crystal	symmetry	case	theory	remark	result
Pt2Ru3(001)	P4/nmm, #129	-	r2SCAN	-	work function 5.32 eV
TiWC2	P63/mmc	-	r2SCAN	-	density 10.44 g/cm³; energy above competing phases -4 meV/atom; cohesive energy 7.58 eV/atom; states at Fermi level 0.11 per eV per atom
CsYSe2	R-3m	-	r2SCAN+rVV10	-	computed band gap 2.14 eV
As2S5(001)	Fdd2, #43	-	r2SCAN+rVV10	may be polar	surface energy 0.29 J/m2
Cu2IrRh(001)	P4/nmm, #129	slab: large	BEEF-vdW, on RPBE's structures	-	adsorption energy of O by BEEF-vdW 0.60 eV; adsorption energy of CO by BEEF-vdW -0.85 eV; adsorption energy of O less that of CO by BEEF-vdW 1.44 eV
Al3Be2Li3S10Zn2	P1, #1	-	r2SCAN	-	net magnetic moment 0.00 μB/atom
CHf2I2(001)	P2_1/m, #11	-	r2SCAN+rVV10	-	surface energy 0.13 J/m2
Y3NiSn2	Pnma	-	r2SCAN	-	bulk modulus 71 GPa
TaAsO5	Ama2	neutral O vacancy, O-rich	r2SCAN	-	formation energy 2.08 eV
GeMg2O4(210)	P4_122, #91	-	r2SCAN	-	surface energy 1.51 J/m2
Ga16Lu6Os6Si	Fm-3m, #225	temperature: 1200	PET-MAD	-	difference between the largest and the smallest expansion along the cell's axes, from 300 K to 1200 K, in dynamics under a universal potential 0.0 10⁻⁶/K
CoH4Ni3	Pm-3m, #221	-	r2SCAN	-	density 7.77 g/cm³; energy above competing phases 62 meV/atom; cohesive energy 3.46 eV/atom; states at Fermi level 0.49 per eV per atom
Mo3SbSe5	Cm, #8	-	r2SCAN+rVV10	-	net magnetic moment 0.00 μB/atom
GeNb2S4	Pmma, #51	-	r2SCAN+rVV10	-	net magnetic moment 0.00 μB/atom
Zr2TiVN4	R-3m	(01-18) surface	r2SCAN	-	surface energy 1.51 J/m2
CdO6PbTe	C2, #5	-	r2SCAN	-	density 7.56 g/cm³; energy above competing phases -2 meV/atom; cohesive energy 3.71 eV/atom
S4Sc2Zr(100)	I4/mmm, #139	-	RPBE	-	adsorption energy of CO by RPBE -0.54 eV
Pd3Ga2Sn4	P-3m1	-	r2SCAN	-	bulk modulus 91 GPa
AuBiCl4	P4_122, #91	-	r2SCAN	-	volume 35.3 Å³/atom
La2LiNbO6	P2_1/c, #14	-	HSE06	-	computed band gap 5.08 eV
ordered Sn0.5Ge0.5Te	R3m, #160	-	HSE06	-	computed band gap 0.62 eV
Cr3Mg4N8Ti(01-12)	R-3m, #166	slab: large	RPBE	relaxed again into space group C2	adsorption energy of H by RPBE -0.94 eV; adsorption energy of Cl by RPBE -0.98 eV; adsorption energy of H less that of Cl by RPBE 0.04 eV
B6O3N4	P-62m	-	r2SCAN	-	net magnetic moment 0.00 μB/atom
Zn2InPN4	Pmn21	Li on Zn's site	r2SCAN, against HSE06's band edges	-	defect's deepest level, from the nearer band edge 0.44 eV; defect's acceptor level, above the valence-band top 0.44 eV